Calculated properties

- NbFe2 in Fd-3m: r2SCAN unscreened plasma energy of free electrons 4.18 eV, lowest plasmon 9.74 eV, plasmonic quality −ε1/ε2 at 633 nm 0.01, sunlight absorbed by an opaque piece 39 %, daylight through a 10 nm film 16 %, mean interband ε2 from 800 to 2500 nm 43
- CaPt2Sn in P63/mmc: r2SCAN unscreened plasma energy of free electrons 5.64 eV, least unscreened plasma energy over polarisations 4.39 eV, lowest plasmon 12.60 eV, plasmonic quality −ε1/ε2 at 633 nm 0.43, sunlight absorbed by an opaque piece 36 %, daylight through a 10 nm film 35 %
- Zr4RhC2 in Cmcm: r2SCAN unscreened plasma energy of free electrons 2.76 eV, least unscreened plasma energy over polarisations 1.94 eV, lowest plasmon 18.30 eV, sunlight absorbed by an opaque piece 46 %, daylight through a 10 nm film 32 %, width of hyperbolic range 0.00 eV
- tetragonal TaMoIr₆ in P4/mmm, No. 123: r2SCAN unscreened plasma energy of free electrons 5.52 eV, sunlight absorbed by an opaque piece 36 %, daylight through a 10 nm film 9 %, width of hyperbolic range 0.00 eV, mean interband ε2 from 800 to 2500 nm 44
- monoclinic Ni₄GaGe₃ in Cm, No. 8: r2SCAN unscreened plasma energy of free electrons 4.97 eV, least unscreened plasma energy over polarisations 3.74 eV, lowest plasmon 17.88 eV, plasmonic quality −ε1/ε2 at 633 nm 0.05, sunlight absorbed by an opaque piece 42 %, daylight through a 10 nm film 29 %
- tetragonal Ni₂PtSi in I4/mcm, No. 140: r2SCAN unscreened plasma energy of free electrons 2.59 eV, least unscreened plasma energy over polarisations 2.04 eV, lowest plasmon 18.61 eV, plasmonic quality −ε1/ε2 at 633 nm 0.07, sunlight absorbed by an opaque piece 40 %, daylight through a 10 nm film 18 %
- hexagonal Hf₆PtBi₂ in P-62m, No. 189: r2SCAN unscreened plasma energy of free electrons 3.40 eV, least unscreened plasma energy over polarisations 1.56 eV, lowest plasmon 17.71 eV, plasmonic quality −ε1/ε2 at 633 nm 0.01, sunlight absorbed by an opaque piece 44 %, daylight through a 10 nm film 23 %
- orthorhombic Pd₄AuAl in Cmmm, No. 65: r2SCAN unscreened plasma energy of free electrons 5.27 eV, least unscreened plasma energy over polarisations 4.52 eV, plasmonic quality −ε1/ε2 at 633 nm 0.46, sunlight absorbed by an opaque piece 35 %, daylight through a 10 nm film 27 %, width of hyperbolic range 0.00 eV
- orthorhombic Zr₃Rh₄In in Pmma, No. 51: r2SCAN unscreened plasma energy of free electrons 3.53 eV, least unscreened plasma energy over polarisations 2.33 eV, lowest plasmon 12.58 eV, sunlight absorbed by an opaque piece 46 %, daylight through a 10 nm film 31 %, width of hyperbolic range 0.00 eV
- monoclinic HfZr₅N₅ in C2/m, No. 12: r2SCAN unscreened plasma energy of free electrons 4.23 eV, least unscreened plasma energy over polarisations 3.33 eV, lowest plasmon 16.01 eV, plasmonic quality −ε1/ε2 at 633 nm 0.53, sunlight absorbed by an opaque piece 36 %, daylight through a 10 nm film 28 %
- hexagonal Ta₃AsSe₃ in P6₃/m, No. 176: r2SCAN unscreened plasma energy of free electrons 1.64 eV, least unscreened plasma energy over polarisations 1.25 eV, lowest plasmon 20.94 eV, sunlight absorbed by an opaque piece 58 %, daylight through a 10 nm film 35 %, width of hyperbolic range 0.00 eV
- HfZr2N in Immm: r2SCAN unscreened plasma energy of free electrons 3.71 eV, least unscreened plasma energy over polarisations 2.74 eV, lowest plasmon 15.86 eV, plasmonic quality −ε1/ε2 at 633 nm 0.03, sunlight absorbed by an opaque piece 45 %, daylight through a 10 nm film 25 %
- tetragonal HfCoAs₂ in P4/nmm, No. 129: r2SCAN unscreened plasma energy of free electrons 4.98 eV, least unscreened plasma energy over polarisations 3.53 eV, lowest plasmon 20.31 eV, plasmonic quality −ε1/ε2 at 633 nm 0.18, sunlight absorbed by an opaque piece 38 %, daylight through a 10 nm film 22 %
- orthorhombic WMoNiRu in Pmmm, No. 47: r2SCAN unscreened plasma energy of free electrons 6.16 eV, least unscreened plasma energy over polarisations 6.00 eV, lowest plasmon 9.97 eV, plasmonic quality −ε1/ε2 at 633 nm 0.04, sunlight absorbed by an opaque piece 33 %, daylight through a 10 nm film 11 %
- YAgAu2Ga2 in P-3m1: r2SCAN unscreened plasma energy of free electrons 5.94 eV, least unscreened plasma energy over polarisations 5.39 eV, lowest plasmon 12.60 eV, plasmonic quality −ε1/ε2 at 633 nm 0.78, sunlight absorbed by an opaque piece 33 %, daylight through a 10 nm film 37 %
- tetragonal Ca₄ZnGa in P4/mmm, No. 123: r2SCAN unscreened plasma energy of free electrons 4.00 eV, least unscreened plasma energy over polarisations 3.81 eV, lowest plasmon 10.52 eV, plasmonic quality −ε1/ε2 at 633 nm 1.3, sunlight absorbed by an opaque piece 31 %, daylight through a 10 nm film 53 %